Calculated properties

[harmonic transition-state theory on optB88-vdW//rev-vdW-DF2] reaction Rh(MeCp)(chd)* → Rh(chd)* + (MeCp)* on Rh(100), chd: 1,3-cyclohexadiene (remark: the same calculation in rev-vdW-DF2 missed its lab check on barriers; an adsorbed state has a lower form, perhaps behind a barrier; the path may rise further; only an estimate, as no saddle converged): log10 of the forward rate constant in s⁻¹ (200 °C) = 10.2, log10 of the forward rate constant in s⁻¹ (300 °C) = 10.5, log10 of the forward rate constant in s⁻¹ (400 °C) = 10.8
[r²SCAN+rVV10//rev-vdW-DF2] Zr(C2H4)CpCl2 adsorbed on Al-terminated D023-ZrAl3(110) (remark: the same calculation in rev-vdW-DF2 missed its lab check): formation energy (against Zr(s), CH4(g), HCl(g) and H2(g)) = 2.29 eV
[ωB97M-V/SMD//B3LYP-D4] the aqueous oxidation of the Ge-Ge bond of Ge(OH)3-GeH3 (a cluster model of germanium) by peracetic acid with HF, 3 further explicit waters, etchant at 1 mol/L, its parts already together, multistep oxidation (remark: this method missed its lab check; ωB97M-V's barriers for Ge and SiGe are far above those from measured etch rates): Gibbs energy barrier at 25 °C (largest rise from the reactants or any minimum reached first) = 95.6 kJ/mol, log10 of the Eyring rate per bond in s⁻¹ (25 °C, 1 mol/L of preassociated etchant) = -4.0
[HSE06] fluorine interstitial close to the amorphous Al2O3/amorphous InGaZn4O7 interface, at a depth of 7.0 Å in amorphous InGaZn4O7 from interface 1, first shell of 1 In + 1 Zn for defect charge +1 and 1 In + 1 Zn for -1 (remark: one site in one model): net spin moment (charge state +1) = 0.00 μB, length of the F atom's shortest bond, to Zn (charge state +1) = 2.041 Å, intrinsic atomic orbital (IAO) charge of the F atom (charge state +1) = -0.68 e
[r²SCAN+rVV10] non-crystalline TiSi2O6, reaction Si-O + H2O → Si-OH + H-O of one molecule with one Si-O bond, lowest among the bonds of this kind examined (remark: barely checked against measurements; a learned potential made the glass; probably about 0.2 eV too low, to judge by coupled cluster on molecules; the search is unsure in glasses with a metal; the attacked bond doesn't fully break): transition-state energy (relative to the free gas and the empty glass) = -0.18 eV
[ωB97M-V//r²SCAN+rVV10] Mo(CO)6 adsorption on chlorinated monoclinic HfO2(-111) bearing 2.3 μ1-Cl and 6.9 μ2-Cl per nm², molecular adsorption, coverage 0.76 nm⁻² (remark: not checked against measurements): adsorption energy (negative if bound) = -0.54 eV
[DD-r²SCAN] alpha-GaN, P_N-H_i pair, net magnetization 1 μB (q = 0), 0 μB (q = -1), metastable geometry for q = -1 (remark: one charge is never the lowest (negative U)): transition level above valence band (0/-1) = 2.60 eV, transition level below conduction band (0/-1) = 1.09 eV
[DD-PBE0 + transition-state theory with r²SCAN prefactors] H interstitial in amorphous Ga-Zn-O (Ga:Zn = 5:1), 174-atom supercell, sample 2 (remark: a learned potential made the glass; the activation energy is too high, to judge by measurements): log10 of the defect's diffusivity in cm²/s (at 100 °C, Fermi level at the conduction band minimum, with trapping at charge -1) = -28.5, log10 of the defect's diffusivity in cm²/s (at 200 °C, Fermi level at the conduction band minimum, with trapping at charge -1) = -22.8, log10 of the defect's diffusivity in cm²/s (at 300 °C, Fermi level at the conduction band minimum, with trapping at charge -1) = -19.2, log10 of the defect's diffusivity in cm²/s (at 400 °C, Fermi level at the conduction band minimum, with trapping at charge -1) = -16.6
[CCSD(T)//ωB97X-D3(BJ)] gas-phase dissociative ionization e⁻ + SbH(tBu)2 → SbH(tBu)⁺ (rearranged) + tBu + 2 e⁻ (remark: not checked against measurements): thermochemical threshold energy at 0 K = 9.66 eV
[RPBE//rev-vdW-DF2] cyclo[CH(SiH3)CHCHCHCH](ads) → Cp(ads) + SiH3(ads) on NiSi(010) with Ni/Si termination (b < a < c setting) (remark: not checked against measurements; a pose with a barely broken bond is lower): reaction energy (each species adsorbed separately) = -0.20 eV
[HSE06-D3(BJ) on r²SCAN+rVV10 geometries] bilayer of GaSe-type GaInS2 (S-Ga-In-S from the bottom) on SnS2 in AbC BccB stacking, bottom-up stacking notation, uppercase anions, strained into a commensurate 1×1 cell (remark: not checked against measurements): electrostatic potential step (vacuum above minus below) = -433.8 mV
[r²SCAN+rVV10] hafnium sulfide (HfS2) (P-3m1), 1T, (0001)[2-1-10] shear, other stresses relaxed (remark: the indices depend on the axes' setting, which may be turned 180° about c from the usual one): strain energy (at 9.5% shear strain) = 4.7 meV/atom, strain energy (at 10.5% shear strain) = 5.4 meV/atom, strain energy (at 14% shear strain) = 7.4 meV/atom
[r2SCAN] Ti3SiC2 (P6_3/mmc), Re diffusion by exchange with a vacancy, occupying the Si lattice site, associated with a missing Si atom (remark: not checked against measurements): solute-vacancy binding energy (positive if they attract) = -0.01 eV
[ωB97M-V//r²SCAN+rVV10] ZnF2(110) with a single ZnF2 unit added, reaction Zn* + 2 F* + HCOOH(g) → ZnF(HCOO)(g) + HF(g) at the added Zn atom (originally bonded to 5 F), A = 1.65 nm² per surface cell (remark: r2SCAN+rVV10 missed its lab check on which materials etch): overall reaction energy per atom removed = 2.22 eV
[binary-encounter-Bethe (BEB) theory on G0W0 levels//ωB97X-D3(BJ)] gaseous LaCp3, name: tris(cyclopentadienyl)lanthanum (remark: not checked against measurements): total electron-impact ionization cross section at 8 eV = 0.114 Å², total electron-impact ionization cross section at 10 eV = 2.08 Å², total electron-impact ionization cross section at 12 eV = 4.54 Å², total electron-impact ionization cross section at 15 eV = 9.74 Å², total electron-impact ionization cross section at 20 eV = 18.7 Å², total electron-impact ionization cross section at 30 eV = 31.5 Å²
[r2SCAN] BP:S (F-43m, [S] = 1.3×10²¹ cm⁻³, 3.12% of the P sublattice), periodic dopants in the neutral charge state, lattice vectors of the r2SCAN-relaxed undoped host, spin-orbit effects omitted (remark: not checked against measurements): Fermi level above the conduction band edge (undoped host with as many electrons in jellium) = 0.305 eV